Crystal & Symmetry & Case & Theory & Remark & Result \\
\hline
adsorbate-free Cu(111) & - & one impact of a neutral 25 eV Ar atom, normally incident, aimed 0.71 Å from one top-layer Cu atom and 1.90 Å from another, substrate temperature 0 K, depths relative to the highest substrate atom, negative above it & r²SCAN molecular dynamics & one trajectory, not a mean & potential energy change at 541.6 fs 4.22 eV \\
Ni3Si & Pm-3m & I trapped at a vacancy of Si, I next to 12 Ni & r2SCAN & not checked against measurements; the lowest interstitial has a host atom off its site, which may take a high barrier to reach; the whole cell distorts with the interstitial, so it may depend much on the cell's size; the small cell strains the interstitial, raising its energy & binding energy of interstitial iodine to the vacancy excluding ZPE (positive for attraction) 6.95 eV; ZPE-corrected binding energy of interstitial iodine to the vacancy (positive for attraction) 6.95 eV \\
amorphous In-Zn oxide (In:Zn = 2:1) & - & In atom (bonded to 5 O; 3.50 Å from the defect) at an O vacancy holding two H (charge 0; as two H on metals; the missing O was bonded to 4 In; nearest metals In at 2.1 Å, In at 2.3 Å, In at 2.4 Å, In at 2.8 Å and Zn at 3.7 Å) & HSE06 on r²SCAN geometries & such values missed their lab check, which had only other elements; a learned potential made the glass & ¹¹⁵In C_Q 149 MHz \\
SiH2I on Si-terminated tetragonal WSi2(112) with 12.9 preadsorbed O atoms per nm² & - & supercell area of 1.24 nm² & RPBE//rev-vdW-DF2 & the same calculation in rev-vdW-DF2 missed its lab check on clean surfaces; the surface itself rearranges; may include a further rebuilding of the surface & formation energy E_f with respect to gaseous SiH4, HI and H2 -0.26 eV \\
hydroxylated m-HfO2(-111) with 2.3 terminal and 2.3 bridging OH groups per nm² & - & band of the antisymmetric C-H stretch of CH3 bonded to Al and Hf (one mode per cell) at the reacting site after the step O-H* + AlMe3 → O-AlMe2* + CH4, 1.3 nm² surface cell & PBEsol & not checked against measurements; the product may have lower forms & IR intensity per cell with the field normal to the surface 0.2 km/mol \\
loss of one I atom from adsorbed SiH2I2 to the Si/Ti-terminated Ti5Si3(0001) surface, leaving SiH2I* and I* & - & - & harmonic transition-state theory on r²SCAN+rVV10//rev-vdW-DF2 & the same calculation in rev-vdW-DF2 missed its lab check on barriers; run without spin, with rev-vdW-DF2's change with spin added; the program warned about an electronic state; it probably has a faster way to split & log10 of the backward rate constant in site⁻¹ s⁻¹ at 300 °C and unit coverages -6.9; log10 of the reaction probability per incident gas molecule at 300 °C 0.0 \\
a bilayer of SnSSe (Se-Sn-S from the bottom) on ZrS2 with its upper layer shifted 5/6 of the cell's long diagonal from AbC CbA stacking & - & sites lettered from the bottom, anions in capitals, strained to a common lattice, AbC AcB is at 1/3 & r²SCAN+rVV10 & not checked against measurements & E_tot − E_tot(AbC AcB stacking) 46.99 meV per unit cell; interlayer distance between facing atomic planes 3.448 angstrom; electrostatic potential jump from the vacuum below to the vacuum above -232.3 mV \\
dissociation of adsorbed HCOOH into adsorbed CHOH and O on CO-precovered Mo(110) (7.1 CO per nm²) & - & supercell area of 1.12 nm² & harmonic transition-state theory on RPBE//rev-vdW-DF2 & the barrier may be far too high, as the top wasn't joined to the reactant; no saddle, as the path falls straight to the products & log10 k_f(200 °C) in s⁻¹ 13.0; log10 k_f(300 °C) in s⁻¹ 13.1; log10 k_f(400 °C) in s⁻¹ 13.1; log10 of the backward rate constant in site⁻¹ s⁻¹ at 300 °C and unit coverages 4.8 \\
amorphous In-Ga oxide (In:Ga = 1:1) & - & Ga atom (neighbours O at 1.81, 1.83, 1.85 and 1.87 Å; nearest metal Ga at 2.95 Å; 2.35 Å from the defect) at interstitial H (charge +1; as a hydroxyl; nearest metals Ga at 2.3 Å, Ga at 2.4 Å, Ga at 2.7 Å, Ga at 2.8 Å and In at 2.9 Å) & r2SCAN & not checked against measurements; a learned potential made the glass; without the cell's charged background, about 0.2 eV higher per unit of positive charge; with the core hole its sign may differ & ΔE_B(Ga 1s, initial state) with respect to the pristine-film Ga average 0.62 eV; initial-state chemical shift of the Ga 1s XPS binding energy from the same atom's defect-free value 0.69 eV \\
the gas-phase dissociation FeCp(SiH3)(CO)⁺ (rearranged) → Fe(SiH3)(CO)⁺ (rearranged) + Cp & - & - & ωB97M-V//ωB97X-D3(BJ) & not checked against measurements; a ground state's spin is unsure; spin-contaminated & D(0 K) 3.87 eV \\
Si–Si bond breaking by F⁻ attack on Si(SiH3)F2-SiH3 in water (cluster model for Si) & - & no added explicit waters, c(etchant) = 1 mol dm⁻³, via an associative pathway & LC-ωPBE-D3(BJ)/SMD//B3LYP-D4 & this method missed its lab check; the change with temperature is unreliable; rough, as its top isn't a saddle; with so few waters the barrier may be far off & decadic logarithm of the Eyring–Polanyi rate per bond in s⁻¹ at 80 °C with etchant at 1 mol dm⁻³ -0.2 \\
reaction RhCl(CO)2* → RhCl(CO)* + CO* on Si-terminated MnP-type RhSi(011) (axes b < a < c) precovered with 7.6 Cl per nm² & - & supercell area of 1.58 nm² & harmonic transition-state theory on r²SCAN+rVV10//rev-vdW-DF2 & the same calculation in rev-vdW-DF2 missed its lab check on clean surfaces' barriers; the layer rearranges into a higher form than its reference, and a lower one may exist; an adsorbed state may be short-lived; may be too fast, as any rise to the separated fragments isn't counted & log10 k_f(200 °C) in s⁻¹ 6.2; log10 k_f(300 °C) in s⁻¹ 7.4; log10 k_f(400 °C) in s⁻¹ 8.3 \\
OH-terminated amorphous InGaZnO4 (6.9 OH nm⁻²) & - & band of the wag of SiH2 bonded to N and O (one mode per cell) at the reacting site before the step O-H* + O-SiH2(NHtBu)* → (O)2SiH2* + tBuNH2 (earlier: SiH2(NHtBu)2 binds at O-H and loses NHtBu as tBuNH2), 1.2 nm² surface cell & PBEsol & not checked against measurements; one small patch, and a learned potential made the glass & IR intensity per cell with the field normal to the surface 0.5 km/mol \\
amorphous In2O3 with one added Ti atom & - & E_F at midgap & r²SCAN+rVV10 on r²SCAN geometries & not checked against measurements; a learned potential made the glass; the cell was lower at charge +3, which isn't counted & equilibrium charge state 4 e \\
vacant O site near the boundary between non-crystalline La2O3 and non-crystalline HfO2 & - & site in the amorphous HfO2 film, 5.2 Å off interface 2, CN = 3 (Hf) & TASK & one site in one model; shallow levels aren't counted; includes a wider rearrangement of the stack; a lower structure may be missing & preferred charge state for a Fermi level at the valence band top of amorphous La2O3 2 e; stable charge state at the CBM of amorphous La2O3 -2 e \\
gas-phase ion-pair formation e⁻ + BMe2(hfac) → BMe(hfac)⁺ + CH3⁻ + e⁻ & - & hfac: hexafluoroacetylacetonato & B2GP-PLYP-D3(BJ)//ωB97X-D3(BJ) & not checked against measurements & thermodynamic threshold (T = 0 K) 9.25 eV \\
amorphous In-Zn oxide (In:Zn = 1:2) & - & In atom (bonded to 6 O; 3.30 Å from the defect) at interstitial H (charge -1; as H on metal; nearest metals Zn at 1.6 Å, Zn at 1.7 Å, Zn at 3.2 Å, Zn at 3.2 Å and Zn at 3.2 Å) & HSE06 on r²SCAN geometries & such values missed their lab check, which had only other elements; a learned potential made the glass; usually not the lowest form at this charge & ¹¹⁵In C_Q 129 MHz \\
am-Ga2O3 & - & Ga atom (neighbours O at 1.88, 1.93 and 1.94 Å; H at 1.54 Å; nearest metal Ga at 2.76 Å; 1.54 Å from the defect) at an O vacancy holding one H (charge 0; as H on metal; the missing O was bonded to 3 Ga; nearest metals Ga at 1.6 Å, Ga at 1.8 Å, Ga at 2.3 Å, Ga at 3.3 Å and Ga at 3.7 Å) & LAK on r²SCAN geometries & a learned potential made the glass; this form is never the stable one in HSE06 & s contribution to the local spin moment in the PAW sphere -0.006 electrons; spin-up minus spin-down p occupancy of the atom's PAW sphere 0.019 electrons; n_d↑ − n_d↓ in the atom's PAW sphere 0.012 electrons \\
[Mn(C2H4NO2)(OH)(H2O)3] in water & - & distorted octahedral, sextet, ligand bound by 1 amine N and 1 carboxyl O; ligand, in any protonation state: glycinate & B3LYP-D4/C-PCM with no outer waters & - & r(O–H) for the most positive H 0.971 angstrom; zero-point vibrational energy 398.4 kJ mol⁻¹; coordination number of Mn 6 \\
ordered Hf0.5Zr0.5O2 & Pc, No. 7 & complex of an O vacancy and substitutional La on the Hf site, polar orthorhombic phase, Hf and Zr in alternate (001) planes, charge 0, spin 1/2, on the O site with 2 Hf and 1 Zr at a mean 2.11 Å, about C1 symmetry, nucleus: O with 2 Hf at 2.03 to 2.24 Å and 1 Zr at 2.15 Å, 4.02 Å from the atom with the most spin & r²SCAN on HSE06 geometries & - & nuclear quadrupole coupling constant of ¹⁷O 1.53 MHz; spin density integrated over the atom's Voronoi cell 0.034 electrons \\
diffusion of the pair of substitutional P and a vacancy on Ni sites along the (110) twin boundary in MnP-type NiSi & - & - & PBEsol & not checked against measurements; the defect's lowest form includes an antisite, and might come apart & energy of the defect at the boundary minus that of the same defect in bulk NiSi -0.72 eV \\
gold dialuminide & Fm-3m, No. 225 & Ar diffusing interstitially, via a kick-out step in which Ar replaces a lattice Al atom & r²SCAN+rVV10 + harmonic transition-state theory on rescaled r²SCAN geometries and vibrations & not checked against measurements; one saddle of the network is mostly a move of host atoms, with an assumed prefactor; most of the impurity would be trapped at vacancies, so a measured diffusivity would be lower & log10 of the diffusion coefficient in m²/s at 100 °C -11.4; log10 of the diffusion coefficient in m²/s at 400 °C -8.8; log10 of the diffusion coefficient in m²/s at 800 °C -7.7; effective activation energy of diffusivity, −k_B d(ln D)/d(1/T), at 400 °C 0.41 eV; log₁₀ of the diffusivity prefactor in m²/s at 400 °C -5.7 \\
(110) surface of α-PbO2-type (Pbcn) GeO2 & - & at a water chemical potential of -1.5 eV relative to the isolated molecule at 0 K, lowest termination found & r²SCAN+rVV10 & this method missed its lab check & E_s 1.15 J m-2 \\
1T-hafnium(IV) sulfide & P-3m1, No. 164 & substitutional Ti on the Hf site & HSE06 & less sure for a partly filled d or f shell; this method missed its lab check & E(0/−1) - E_VBM 1.39 eV; E_CBM - E(0/−1) 0.48 eV \\